Relaxed structures from a DFT study of Si on C's site near the interface of SiO2 on the polar faces of 4H-SiC (model 3)

They can include metastable forms and reference structures, such as a clean host or a free molecule. Learned potentials proposed many of the starting structures, and made any amorphous part.

A periodic cell (C90H8O62Si120), relaxed in HSE06:
280
Lattice="11.0972 0 0 -0.4268 11.089 0 -0.2774 0.1456 26.3739" pbc="T T T"
Si 8.143 0.74 0.513
C 7.125 3.834 0.63
C 4.122 4.523 0.622
C 3.302 7.492 0.554
C 8.55 8.839 0.575
C 5.484 9.686 0.599
C 0.167 0.063 0.68
C 4.96 1.577 0.704
C 10.232 3.087 0.742
C 6.327 6.752 0.737
C 0.378 8.169 0.737
C 1.989 2.233 0.816
C 1.205 5.26 0.755
C 9.337 5.939 0.79
C 2.479 10.428 0.809
Si 5.017 7.978 1.241
Si 10.228 9.437 1.248
Si 10.055 1.344 1.343
Si 6.624 2.158 1.286
Si 3.712 2.801 1.29
Si 8.873 4.235 1.306
Si 5.854 5.035 1.283
Si 2.896 5.777 1.272
Si 8.069 7.175 1.311
Si 2.064 8.673 1.332
Si 4.226 10.918 1.285
Si 0.788 3.565 1.379
Si -0.074 6.465 1.358
Si 7.183 9.926 1.377
Si 1.706 0.545 1.617
C 9.801 1.291 3.231
C 6.755 2.031 3.182
C 3.752 2.781 3.197
C 8.879 4.236 3.202
C 5.883 4.992 3.179
C 2.912 5.75 3.18
C -0.071 6.471 3.24
C 8.039 7.205 3.206
C 5.032 7.958 3.163
C 2.065 8.679 3.226
C 10.184 9.428 3.175
C 7.193 10.103 3.247
C 4.199 10.9 3.192
C 0.784 3.522 3.258
C 1.649 0.55 3.405
Si 6.34 0.288 3.812
Si 8.475 2.513 3.817
Si 5.468 3.269 3.827
Si 2.492 4.026 3.848
Si 7.603 5.474 3.821
Si 4.611 6.234 3.816
Si 9.744 7.707 3.841
Si 3.768 9.178 3.841
Si 8.911 10.644 3.831
Si 3.38 1.057 3.89
Si 0.365 1.809 3.933
Si 10.588 4.75 3.858
Si 1.635 6.961 3.857
Si 6.744 8.405 3.857
Si 0.777 9.887 3.896
C 6.336 0.294 5.715
C 8.467 2.513 5.719
C 5.473 3.263 5.72
C 2.492 4.013 5.742
C 10.596 4.748 5.75
C 7.605 5.477 5.72
C 4.614 6.225 5.717
C 9.743 7.706 5.741
C 6.742 8.416 5.744
C 3.764 9.178 5.74
C 8.899 10.647 5.734
C 3.36 1.05 5.771
C 0.361 1.797 5.798
C 1.636 6.961 5.75
C 0.777 9.903 5.783
Si 6.755 2.022 6.336
Si 8.889 4.245 6.346
Si 5.894 4.992 6.341
Si 1.641 0.552 6.397
Si 9.743 1.284 6.367
Si 3.771 2.781 6.368
Si 0.786 3.526 6.388
Si 2.915 5.734 6.37
Si -0.072 6.476 6.373
Si 8.035 7.2 6.357
Si 5.036 7.939 6.367
Si 2.063 8.678 6.392
Si 10.167 9.419 6.393
Si 7.186 10.146 6.35
Si 4.205 10.896 6.369
C 9.741 1.281 8.245
C 6.747 2.02 8.221
C 3.76 2.777 8.246
C 8.895 4.25 8.229
C 5.887 4.991 8.228
C 8.041 7.205 8.242
C 7.183 10.143 8.243
C 1.632 0.554 8.29
C 0.786 3.522 8.272
C 2.908 5.733 8.26
C -0.066 6.483 8.266
C 5.032 7.938 8.255
C 2.058 8.682 8.285
C 10.169 9.424 8.287
C 4.192 10.894 8.254
Si 7.179 3.756 8.825
Si -0.084 0.06 8.92
Si 8.034 0.783 8.852
Si 5.03 1.539 8.863
Si 2.065 2.287 8.911
Si 10.17 3.005 8.865
Si 4.176 4.496 8.882
Si 1.205 5.248 8.906
Si 9.325 5.983 8.871
Si 6.333 6.717 8.859
Si 3.329 7.446 8.916
Si 0.352 8.203 8.936
Si 8.468 8.92 8.91
Si 5.473 9.661 8.878
Si 2.486 10.406 8.909
C 8.024 0.772 10.726
C 5.016 1.539 10.747
C 10.168 2.996 10.743
C 7.181 3.758 10.688
C 6.339 6.72 10.737
C -0.094 0.07 10.831
C 2.066 2.295 10.818
C 4.164 4.496 10.775
C 1.197 5.251 10.806
C 9.34 5.989 10.755
C 3.319 7.44 10.826
C 8.474 8.911 10.827
C 5.466 9.653 10.767
C 2.48 10.412 10.804
C 0.356 8.218 10.859
Si 6.743 2.024 11.274
Si 8.9 4.251 11.295
Si 5.894 4.991 11.297
Si 1.627 0.566 11.426
Si 9.686 1.297 11.419
Si 0.758 3.524 11.4
Si 8.044 7.163 11.427
Si 5.044 7.92 11.387
Si 7.176 10.144 11.389
Si 4.197 10.897 11.388
Si 3.782 2.784 11.46
Si 2.893 5.711 11.472
Si -0.066 6.485 11.457
Si 2.07 8.704 11.486
Si 10.165 9.446 11.509
C 6.735 2.004 13.083
C 8.925 4.264 13.115
C 5.874 4.996 13.112
C 1.624 0.601 13.307
C 9.627 1.313 13.345
C 0.726 3.532 13.28
C 5.046 7.882 13.264
C 7.158 10.12 13.271
C 4.215 10.894 13.274
C 3.814 2.791 13.441
C 2.883 5.688 13.435
C -0.045 6.498 13.379
C 8.046 7.114 13.351
C 2.099 8.735 13.42
C 10.165 9.475 13.473
Si 6.347 0.348 13.788
Si 0.257 1.809 13.825
Si 8.301 2.667 13.843
Si 6.76 8.357 13.837
Si 3.377 1.031 13.908
Si 5.67 3.31 13.875
Si 10.526 4.769 13.881
Si 7.556 5.272 13.864
Si 4.652 6.138 13.875
Si 2.406 3.925 14.028
Si 1.666 7.011 14.035
Si 9.73 7.694 14.004
Si 3.875 9.169 13.954
Si 0.818 10.006 14.049
Si 8.791 10.681 14.012
C 7.183 3.74 15.089
O 6.483 0.597 15.406
O 0.109 1.884 15.436
O 3.43 0.838 15.53
O 10.201 4.824 15.51
O 4.869 5.893 15.49
H 9.709 7.663 15.486
O 6.726 8.241 15.461
O 4.25 9.146 15.582
O 2.067 3.649 15.658
O 1.779 7.225 15.672
O 1.003 10.262 15.691
O 8.467 10.73 15.653
H 7.185 3.733 16.174
Si 1.031 2.664 16.499
Si 5.566 8.732 16.475
Si 7.117 11.121 16.493
Si 2.387 0.177 16.572
Si 10.507 4.875 17.097
Si 4.703 6.031 17.088
Si 1.846 6.77 17.226
O 1.717 1.465 17.314
O 6.301 9.938 17.265
O 0.027 3.436 17.501
O 0.564 5.892 17.465
O 3.16 5.889 17.481
O 5.214 7.522 17.482
O 7.874 1.14 17.613
O 2.665 10.52 17.801
O 5.465 4.87 17.901
O 9.323 5.427 18.055
O 1.789 7.832 18.445
Si 7.498 1.601 19.104
O 6.953 3.122 19.091
Si 5.677 4.092 19.304
O 10.462 7.589 19.429
Si 2.471 10.526 19.405
Si 9.559 6.228 19.472
O 4.395 3.195 19.742
Si 0.841 8.202 19.722
O 6.343 0.666 19.779
O 1.049 9.82 19.801
O 8.094 6.69 19.94
O 3.7 9.596 19.922
O 2.951 0.94 20.031
O 8.759 1.429 20.071
O 5.768 7.827 20.385
O 5.995 5.18 20.462
O 10.258 5.164 20.483
Si 3.689 2.171 20.792
Si 6.73 6.59 20.783
Si 4.658 8.839 20.974
O 1.271 7.653 21.197
Si 6.02 0.492 21.349
O 4.811 1.466 21.739
Si 9.037 1.465 21.68
O 5.441 10.038 21.735
O 10.107 0.175 21.785
O 2.73 3.011 21.777
O 9.413 3.037 21.84
Si 10.189 4.44 21.929
O 3.756 7.995 21.986
O 2.635 5.647 22.075
O 7.339 1.05 22.223
Si 2.381 7.228 22.296
O 7.108 6.655 22.357
O 0.54 4.155 22.569
Si 2.145 4.228 22.667
O 9.428 5.47 22.906
Si 9.743 11.086 23.402
Si 8.134 6.197 23.516
O 9.1 1.25 23.556
O 2.021 7.573 23.872
O 0.503 0.375 24.018
Si 7.406 1.044 24.055
O 9.206 9.759 24.107
O 5.946 0.195 24.233
O 2.608 4.201 24.231
O 7.204 2.572 24.477
O 7.427 5.17 24.517
O 8.628 7.401 24.464
O 5.139 3.949 24.643
O 4.045 9.031 24.604
O 6.637 8.969 24.611
O 4.09 6.342 24.732
Si 3.222 7.697 25.019
Si 8.191 8.864 25.047
Si 3.851 4.778 25.119
Si 5.356 9.862 25.07
Si 6.67 3.916 25.15
O 8.044 0.292 25.378
Si 0.977 0.541 25.544
O 1.476 2.094 25.774
O 1.856 10.645 25.76
H 4.69 1.712 25.981
H 9.997 3.211 26.021
H 0.867 5.366 26.033
H 6.076 6.875 26.017
H 0.135 8.265 26.014
H 9.091 6.109 26.075

A periodic cell (C91H8O62Si119), relaxed in r2SCAN:
280
Lattice="11.0972 0 0 -0.4268 11.089 0 -0.2774 0.1456 26.3739" pbc="T T T"
C 3.313 7.498 0.549
C 7.14 3.745 0.642
C 4.122 4.511 0.619
C 8.531 8.895 0.585
C 5.535 9.713 0.611
C 0.062 0.082 0.676
C 5.047 1.545 0.696
C 10.159 3.004 0.738
C 1.178 5.225 0.736
C 6.333 6.719 0.735
C 0.367 8.159 0.726
C 2 2.216 0.797
C 9.319 5.941 0.787
C 2.433 10.429 0.791
C 8.102 0.751 0.883
Si 5.044 7.973 1.244
Si 10.22 9.434 1.248
Si 6.753 2.025 1.317
Si 3.746 2.773 1.265
Si 8.863 4.224 1.304
Si 5.861 4.989 1.287
Si 2.884 5.759 1.26
Si -0.084 6.451 1.346
Si 8.056 7.193 1.315
Si 2.054 8.667 1.318
Si 7.226 10.099 1.349
Si 4.209 10.907 1.263
Si 9.84 1.278 1.359
Si 0.751 3.512 1.353
Si 1.646 0.545 1.595
C 9.779 1.279 3.248
C 6.755 2.014 3.201
C 3.75 2.765 3.178
C 0.769 3.506 3.238
C 8.871 4.225 3.202
C 5.879 4.976 3.178
C 2.902 5.74 3.167
C -0.078 6.461 3.229
C 8.033 7.201 3.205
C 5.032 7.95 3.158
C 2.057 8.67 3.214
C 10.177 9.42 3.178
C 7.194 10.116 3.226
C 4.189 10.889 3.177
C 1.633 0.542 3.387
Si 6.33 0.278 3.822
Si 8.466 2.505 3.842
Si 5.463 3.253 3.821
Si 2.481 4.01 3.827
Si 7.597 5.467 3.821
Si 4.605 6.222 3.806
Si 1.627 6.951 3.848
Si 9.74 7.698 3.839
Si 6.743 8.41 3.841
Si 3.76 9.169 3.831
Si 8.904 10.636 3.849
Si 3.365 1.045 3.873
Si 0.349 1.797 3.922
Si 10.581 4.739 3.851
Si 0.77 9.88 3.89
C 6.324 0.284 5.721
C 8.458 2.508 5.735
C 5.464 3.253 5.716
C 2.483 4.003 5.728
C 10.588 4.739 5.745
C 7.597 5.47 5.72
C 4.606 6.216 5.709
C 1.628 6.952 5.744
C 9.736 7.696 5.74
C 6.737 8.415 5.733
C 3.756 9.169 5.732
C 8.891 10.637 5.745
C 3.349 1.04 5.759
C 0.35 1.788 5.792
C 0.77 9.896 5.778
Si 6.744 2.015 6.342
Si 5.885 4.983 6.339
Si 1.631 0.545 6.392
Si 9.736 1.278 6.374
Si 3.76 2.771 6.361
Si 0.778 3.517 6.383
Si 8.881 4.241 6.352
Si 2.906 5.724 6.362
Si -0.08 6.467 6.372
Si 8.027 7.195 6.354
Si 5.029 7.932 6.359
Si 2.054 8.669 6.387
Si 10.161 9.409 6.395
Si 7.177 10.139 6.356
Si 4.192 10.888 6.367
C 9.733 1.275 8.25
C 6.736 2.014 8.224
C 3.749 2.77 8.243
C 8.887 4.246 8.233
C 5.878 4.984 8.227
C 8.031 7.199 8.241
C 5.024 7.93 8.249
C 7.174 10.136 8.245
C 1.622 0.547 8.286
C 0.777 3.514 8.27
C 2.899 5.724 8.256
C -0.075 6.474 8.267
C 2.049 8.674 8.281
C 10.162 9.415 8.288
C 4.18 10.887 8.251
Si 7.17 3.751 8.829
Si -0.093 0.053 8.921
Si 8.024 0.777 8.855
Si 5.019 1.533 8.863
Si 2.055 2.279 8.911
Si 10.161 3.001 8.87
Si 4.167 4.488 8.881
Si 1.196 5.24 8.907
Si 9.315 5.977 8.876
Si 6.323 6.71 8.861
Si 3.321 7.438 8.914
Si 0.344 8.194 8.936
Si 8.459 8.912 8.91
Si 5.461 9.653 8.876
Si 2.473 10.398 8.906
C 8.013 0.768 10.727
C 5.005 1.533 10.747
C 10.159 2.992 10.749
C 7.171 3.755 10.694
C 6.329 6.714 10.742
C -0.104 0.063 10.833
C 2.055 2.288 10.82
C 4.156 4.489 10.777
C 1.188 5.243 10.81
C 9.329 5.982 10.763
C 3.309 7.433 10.826
C 8.466 8.903 10.826
C 5.454 9.647 10.762
C 2.464 10.404 10.801
C 0.346 8.209 10.86
Si 6.732 2.021 11.277
Si 8.89 4.246 11.309
Si 5.884 4.985 11.308
Si 1.616 0.558 11.432
Si 9.677 1.292 11.42
Si 0.75 3.517 11.409
Si 8.034 7.159 11.435
Si 5.034 7.917 11.391
Si 7.165 10.136 11.382
Si 4.18 10.889 11.381
Si 3.771 2.778 11.462
Si 2.884 5.704 11.476
Si -0.076 6.479 11.464
Si 2.059 8.697 11.488
Si 10.157 9.437 11.511
C 6.725 2.002 13.087
C 8.914 4.258 13.132
C 5.864 4.991 13.126
C 1.612 0.593 13.315
C 9.621 1.305 13.345
C 0.717 3.525 13.29
C 5.035 7.883 13.269
C 7.147 10.114 13.258
C 4.194 10.886 13.261
C 3.8 2.784 13.444
C 2.876 5.683 13.443
C -0.055 6.491 13.388
C 8.035 7.115 13.364
C 2.087 8.727 13.424
C 10.157 9.466 13.477
Si 6.324 0.336 13.758
Si 0.247 1.801 13.837
Si 6.747 8.358 13.847
Si 3.367 1.026 13.91
Si 8.292 2.657 13.857
Si 5.656 3.302 13.889
Si 10.519 4.763 13.894
Si 7.544 5.268 13.884
Si 4.644 6.14 13.883
Si 2.397 3.92 14.041
Si 1.659 7.003 14.041
Si 9.722 7.689 14.018
Si 3.86 9.168 13.958
Si 8.78 10.672 13.999
Si 0.808 9.997 14.059
C 7.171 3.73 15.11
O 6.419 0.554 15.373
O 3.424 0.839 15.533
O 0.095 1.878 15.45
O 10.206 4.824 15.527
O 4.873 5.922 15.499
H 9.707 7.659 15.502
O 6.707 8.264 15.473
O 4.226 9.161 15.591
O 8.447 10.717 15.634
O 2.06 3.644 15.675
O 1.781 7.214 15.679
O 1.002 10.248 15.705
H 7.177 3.72 16.196
Si 7.088 11.134 16.444
Si 1.022 2.655 16.517
Si 5.548 8.765 16.491
Si 2.391 0.169 16.581
Si 10.513 4.876 17.115
Si 4.712 6.059 17.099
Si 1.86 6.764 17.234
O 1.709 1.451 17.328
O 6.299 9.97 17.276
O 7.835 1.266 17.433
O 0.021 3.43 17.522
O 0.579 5.884 17.492
O 3.171 5.875 17.494
O 5.191 7.56 17.504
O 2.694 10.524 17.805
O 5.515 4.92 17.9
O 9.329 5.441 18.067
O 1.817 7.849 18.434
Si 7.532 1.661 18.952
O 7.011 3.186 19.087
Si 5.714 4.134 19.302
O 10.501 7.592 19.448
Si 2.502 10.556 19.413
Si 9.569 6.247 19.482
O 6.39 0.69 19.6
O 4.422 3.235 19.704
Si 0.882 8.216 19.722
O 8.923 1.467 19.754
O 1.081 9.838 19.807
O 8.108 6.739 19.929
O 3.736 9.636 19.932
O 2.973 0.977 20.026
O 5.797 7.866 20.392
O 6.017 5.213 20.475
O 10.223 5.171 20.511
Si 3.749 2.2 20.773
Si 6.753 6.627 20.787
Si 4.721 8.915 20.986
Si 6.159 0.574 21.209
O 1.339 7.66 21.188
Si 9.045 1.459 21.366
O 4.916 1.498 21.657
O 5.55 10.128 21.678
O 10.026 0.199 21.789
O 9.568 2.92 21.803
O 2.802 3.038 21.785
O 7.49 1.208 21.877
Si 10.209 4.393 21.93
O 3.818 8.08 22.019
O 2.737 5.681 22.075
Si 2.457 7.263 22.29
O 7.152 6.686 22.36
O 0.59 4.225 22.537
Si 2.196 4.266 22.651
O 9.356 5.3 22.961
Si 9.654 11.086 23.405
Si 8.128 6.165 23.535
O 8.962 1.082 23.773
O 2.062 7.598 23.864
O 0.431 0.413 23.98
O 9.233 9.726 24.146
O 2.597 4.237 24.235
O 6.139 0.199 24.332
O 7.215 2.667 24.402
Si 7.502 1.115 24.469
O 8.7 7.358 24.467
O 7.319 5.262 24.581
O 6.689 8.948 24.631
O 4.088 9.059 24.616
O 5.112 3.92 24.662
O 4.122 6.354 24.736
Si 3.252 7.714 25.017
Si 3.847 4.79 25.123
Si 8.242 8.807 25.062
Si 5.417 9.841 25.107
Si 6.644 3.94 25.17
Si 0.895 0.548 25.515
O 1.449 2.088 25.739
O 1.771 10.631 25.729
O 8.088 0.612 25.878
H 4.761 1.692 25.972
H 9.919 3.13 26.014
H 0.846 5.348 26.011
H 6.086 6.85 26.015
H 0.124 8.264 26.001
H 9.079 6.096 26.073
